DFT results

When an O atom (bonded to 1 Ga and 3 Zn; 2.75 Å from the defect) at an O vacancy holding two H (charge +2; as one H on metal and a hydroxyl; the missing O was bonded to 2 In and 1 Zn; nearest metals In at 2.1 Å, In at 2.1 Å, Zn at 2.6 Å, Zn at 3.6 Å and Zn at 3.6 Å) in InGaZnO4 in a low-density amorphous state at 5.53 g/cm³ is calculated with DFT-r2SCAN (remark: not checked against measurements; a learned potential made the glass; without the cell's charged background, about 0.2 eV higher per unit of positive charge; with the core hole its sign may differ), the initial-state ΔBE(O 1s) vs. the O mean in the defect-free film is 0.13 eV and the ΔE_B(O 1s, initial state) with respect to the same site in the defect-free cell is 0.17 eV.